First-principles data

## Ga6AsSb5 (Pmm2, no. 25)
r²SCAN results
transverse speed of sound in a polycrystal: 2.590 km/s
elastic Debye temperature: 282.2 K